Al_i in amorphous Ru37Ta37N26, relaxed from the largest voids, site-averaged / r2SCAN (remark: a learned potential made the glass) / Bader effective charge of Al at the easiest hop's saddle, positive for electron loss: 2.07 e / atoms-in-molecules (AIM) volume of Al at the saddle of the easiest diffusion jump: 5.6 Å3 / magnetic moment of Al at the easiest hop's saddle: 0.0 μB / d_NN(Al) at the saddle point of the lowest-barrier hop: 1.89 Å
bare RuAl(110), surface Al atom (bonded to 6 Ru and 4 Al, and to Cl of the adsorbate; 0.1 Å below the adsorbate-free surface's top heavy atom; one of 2 alike) beside reacted InCl3 (split into ClIn (on Ru) and 2 × Cl (on Al and Ru)), coverage 1.00 per nm² / r2SCAN on r2SCAN+rVV10 geometries (remark: other products may be lower) / ground-state partial charge on Al from Bader analysis: 1.94 e / final-state partial charge on Al from Bader analysis, including the charge of the core hole: 0.62 e
indium gallium zinc oxide InGaZnO4 in P2/m, Al-vacancy pair (Al_{Ga}–V_{Ga}), Ga and Zn ordered in rows, charge -3, atom: Al with 5 O at 1.73 to 2.14 Å, part of the defect / r2SCAN / ground-state q_Bader(Al): 2.49 e
bare Cu(111) surface, Al atom (bonded to 3 Br, and to 3 Cu of the surface) of intact adsorbed AlBr3, at a coverage of 1.14/nm² / r2SCAN on r2SCAN+rVV10 geometries / ground-state partial charge on Al from Bader analysis: 1.89 e / final-state partial charge on Al from Bader analysis, including the charge of the core hole: 1.21 e / screening electrons gained by the adsorbate with the core hole (Bader count, which overstates charge transfer): 1.25
wurtzite AlN, vacancy-vacancy pair (V_{Al}–V_{N}), defect charge of -2 / r2SCAN (remark: the vacancy's electrons may be shared out unevenly) / average net Bader charge of 4 aluminum atoms at a distance of 3.2 Å from the defect centre: 2.39 e / average net Bader charge of 2 nitrogen atoms at a distance of 3.2 Å from the defect centre: -2.41 e / average net Bader charge of 2 aluminum atoms at a distance of 3.6 Å from the defect centre: 2.40 e / average net Bader charge of 2 nitrogen atoms at a distance of 3.6 Å from the defect centre: -2.41 e / average net Bader charge of 2 aluminum atoms at a distance of 3.9 Å from the defect centre: 2.40 e
Al_i in amorphous Si2N2O, charge state q = +3, lowest-energy site per supercell, averaged over supercells / r2SCAN (remark: a learned potential made the glass; the guest binds to a flaw of the glass in some cells) / q_Bader(Al): 2.54 e / total spin moment of the cell: 0 μB
zinc oxide ZnO in P6_3mc, aluminum on a zinc site at an I2-type (0001) stacking fault, defect charge of +1 / r2SCAN / QTAIM charge of Al in the site adjacent to the fault plane: 2.56 e / shortest interatomic distance from Al at the site adjacent to the fault plane (closest site): 1.792 Å / Bader charge of Al far from the fault: 2.56 e / nearest-neighbor distance of Al far from the fault: 1.792 Å
one Al atom on free-standing pristine monolayer InSe, where it lands / r2SCAN+rVV10 / q_Bader(Al): 0.83 e / shortest Al–Se distance d_min: 2.82 Å
silylated SiO2 (α-cristobalite, (101) face) with 2.4 –OSi(CH₃)₃ and 2.4 residual OH per nm², Al atom (bonded to O and 2 C, and to O of the surface) of intact adsorbed AlMe2(OiPr), at a coverage of 0.61/nm² / r2SCAN on r2SCAN+rVV10 geometries (remark: one of several forms of this termination) / ground-state partial charge on Al from Bader analysis: 2.36 e / final-state partial charge on Al from Bader analysis, including the charge of the core hole: 2.58 e / screening electrons gained by the adsorbate with the core hole (Bader count, which overstates charge transfer): 0.16
amorphous Al2O3 with 7.2 F per nm², surface Al atom (bonded to F and 3 O; 1.6 Å below the adsorbate-free surface's top heavy atom) beside intact adsorbed H2O, coverage 0.90 per nm² / r2SCAN on r2SCAN+rVV10 geometries (remark: one small patch, and a learned potential made the glass; the surface is metastable, as it has a lower form; a bond of the surface opens) / ground-state partial charge on Al from Bader analysis: 2.49 e / final-state partial charge on Al from Bader analysis, including the charge of the core hole: 2.95 e
W in Pm-3n, Al at a substitutional site, energetically preferred site among the inequivalent ones / r2SCAN / Al Bader charge: 1.58 e / Al magnetic moment: 0.0 μB / relaxation volume ΔV_rel: -2.6 Å3 / closest Al-W contact: 2.81 Å
pristine NiAl (110) facet, surface Al atom (bonded to 6 Ni and 4 Al, and to O of the adsorbate; 0.1 Å above the adsorbate-free surface's top heavy atom; one of 2 alike) beside adsorbed atomic O, at a coverage of 1.08/nm² / r2SCAN on r2SCAN+rVV10 geometries / ground-state partial charge on Al from Bader analysis: 1.82 e / final-state partial charge on Al from Bader analysis, including the charge of the core hole: 0.67 e
bare Al(111) surface, surface Al atom (bonded to 9 Al, and to Cl of the adsorbate; 0.2 Å above the adsorbate-free surface's top heavy atom; one of 2 alike) beside intact adsorbed SiH2Cl2, at a coverage of 0.91/nm² / r2SCAN on r2SCAN+rVV10 geometries (remark: partly dissociated, with a bond stretched by over 18%; at best metastable, as a reacted form is lower) / ground-state partial charge on Al from Bader analysis: 0.55 e / final-state partial charge on Al from Bader analysis, including the charge of the core hole: -0.70 e
Al_i in amorphous Cu50Ta50, relaxed from the largest voids, site-averaged / r2SCAN (remark: a learned potential made the glass) / Bader effective charge of Al at the easiest hop's saddle, positive for electron loss: 1.38 e / atoms-in-molecules (AIM) volume of Al at the saddle of the easiest diffusion jump: 8.2 Å3 / magnetic moment of Al at the easiest hop's saddle: 0.0 μB / d_NN(Al) at the saddle point of the lowest-barrier hop: 2.29 Å
Al_i in amorphous Ru80P20, relaxed from the largest voids, site-averaged / r2SCAN (remark: a learned potential made the glass) / Bader effective charge of Al at its stable site, positive for electron loss: 2.15 e / V_B(Al), relaxed site: 4.5 Å3 / magnetic moment of Al at rest (not at a saddle point): 0.0 μB / d_NN of Al at its relaxed site: 2.41 Å
diamond-cubic Ge in Fd-3m, Al-vacancy pair (Al_{Ge}–V_{Ge}), at the measured lattice, charge -3, atom: Al with 6 Ge at 2.72 to 2.73 Å, part of the defect / r2SCAN / ground-state q_Bader(Al): 1.65 e
added aluminum atom in sp²-hybridized amorphous BN, charge state q = +3, lowest-energy site per supercell, averaged over supercells / r2SCAN (remark: the glass is a bond-switching model) / q_Bader(Al): 2.51 e / total spin moment of the cell: 0 μB
Al_i in amorphous CaMgSi2O6, in charge state +3, mean value across supercells / r2SCAN (remark: a learned potential made the glass) / Bader charge of Al at the transition state of migration: 2.57 e / total magnetisation at the diffusion saddle point: 0 μB / distance between Al and the closest neighboring atom in the activated state of migration: 1.71 Å / distortion energy of the amorphous matrix at the saddle point for migration: 7.15 eV
HfN in Fm-3m, Al on Hf's site / r2SCAN / Al Bader charge: 2.52 e / Al magnetic moment: 0.0 μB / relaxation volume ΔV_rel: -5.0 Å3 / closest Al-N contact: 2.12 Å
Pt(111)/amorphous Al2O3/Pt(111) stack, Al atom (bonded to 6 O at 1.86 to 2.12 Å; 3.4 Å into the amorphous Al2O3 from the electrode's outer plane) in a stack / r2SCAN (remark: one small model of the interface) / Bader partial charge q of aluminum (ground state): 2.59 e / number of electrons gained by the core-ionized atom in bands within ~1 eV of E_F: 0.00
RuTi intermetallic in Pm-3m, Al-for-Ru substitution / r2SCAN / Al Bader charge: 0.12 e / Al magnetic moment: 0.0 μB / relaxation volume ΔV_rel: 2.4 Å3 / closest Al-Ti contact: 2.70 Å / closest Al-Ru contact: 3.03 Å
one Al atom on free-standing pristine monolayer 1T-HfSe2, where it lands / r2SCAN+rVV10 / q_Bader(Al): 0.95 e / shortest Al–Se distance d_min: 2.69 Å
an extra Al atom in amorphous Sc2O3, charge +3, mean over cells / r2SCAN (remark: a learned potential made the glass) / Bader charge of Al at the transition state of migration: 2.54 e / total magnetisation at the diffusion saddle point: 0 μB / distance between Al and the closest neighboring atom in the activated state of migration: 1.71 Å / distortion energy of the amorphous matrix at the saddle point for migration: 6.52 eV
zinc-blende AlAs in F-43m, O-for-As substitution, charge +1, atom: Al with 1 O at 1.93 Å and 3 As at 2.45 to 2.52 Å, 1.9 Å from the defect / r2SCAN / ground-state q_Bader(Al): 2.08 e / Bader charge difference Δq of Al (defective minus pristine crystal): 0.09 e
an extra Al atom in amorphous Ni50Ta50, relaxed from the largest voids, mean over sites / r2SCAN (remark: a learned potential made the glass) / Bader effective charge of Al at its stable site, positive for electron loss: 1.13 e / V_B(Al), relaxed site: 8.9 Å3 / magnetic moment of Al at rest (not at a saddle point): 0.0 μB / d_NN of Al at its relaxed site: 2.34 Å
nickel silicide NiSi in Pnma, Al-for-Si substitution, MnP-type structure, 96-site supercell / r2SCAN / Al Bader charge: 1.91 e / closest Al-Ni contact: 2.37 Å / displacement of Al from the ideal lattice site: 0.10 Å / coordination number of Al: 8 / relaxation volume ΔV_rel: 1.5 Å3 / minimum elastic dipole eigenvalue P_min: 1.3 eV
bare Si0.5Ge0.5(100), with buckled dimers (p(2×2)), Al atom (in C2H6Al; bonded to 2 C, and to Ge and Si of the surface) of reacted AlMe3 (split into C2H6Al (on Ge and Si) and CH3 (on Si)), coverage 0.82 per nm² / r2SCAN on r2SCAN+rVV10 geometries (remark: one random arrangement of the alloy; other products may be lower) / ground-state partial charge on Al from Bader analysis: 2.07 e / final-state partial charge on Al from Bader analysis, including the charge of the core hole: 1.13 e / screening electrons gained by the adsorbate with the core hole (Bader count, which overstates charge transfer): 1.52
Al_i in amorphous Ru46W28N26, relaxed from the largest voids, site-averaged / r2SCAN (remark: a learned potential made the glass) / Bader effective charge of Al at its stable site, positive for electron loss: 2.14 e / V_B(Al), relaxed site: 5.2 Å3 / magnetic moment of Al at rest (not at a saddle point): 0.0 μB / d_NN of Al at its relaxed site: 1.98 Å
substitutional aluminum on an tungsten site in a-W2C, site-averaged / r2SCAN (remark: a learned potential made the glass) / q_Bader(Al): 2.08 e / Bader atomic volume of Al: 5.4 Å3 / atomic magnetic moment of Al: 0.0 μB / NN distance around Al: 2.14 Å
Ti2CN in I41/amd, Al on Ti's site, an ordered alloy / r2SCAN / Al Bader charge: 2.51 e / Al magnetic moment: 0.0 μB / relaxation volume ΔV_rel: -1.5 Å3 / closest Al-N contact: 2.09 Å / closest Al-C contact: 2.11 Å
Ru(0001)/amorphous Al2O3/Ru(0001) stack, Al atom (bonded to 5 O at 1.77 to 1.98 Å; 3.7 Å into the amorphous Al2O3 from the electrode's outer plane) in a stack / r2SCAN (remark: one small model of the interface; the stack has a lower, rebuilt form) / Bader partial charge q of aluminum (ground state): 2.59 e / number of electrons gained by the core-ionized atom in bands within ~1 eV of E_F: 0.00
hafnium zirconium oxide HfZrO4 in Pc, Al-H pair (Al_{Hf}–H_{i}), polar orthorhombic phase, Hf and Zr in alternate (001) planes, charge 0, atom: Al with 6 O at 1.87 to 2.03 Å, part of the defect / r2SCAN / ground-state q_Bader(Al): 2.52 e